crystal  system  method  remark  Arrhenius E_a of defect diffusivity D, charge +2, 100–400 °C [eV]  log10 of the diffusion pre-exponential factor D_0 in cm²/s, charge state +2, 100 to 400 °C
V_O in a-InGaZnO4 (cooling rate 3 K/ps)  168-atom sample no. 4  r2SCAN + transition-state theory  a learned potential made the glass; not checked against measurements  2.23  0.3